Computed values

[GGA-PBEsol] CuZr6As2, (10-10) thin film, about 13 Å thick (on the ordered crystal's own axes): lattice parameter a = 3.651 Å, lattice parameter b = 7.377 Å, nearest-neighbor distance averaged over all atoms = 2.705 Å, thickness d from the bottommost to the topmost atom = 11.07 Å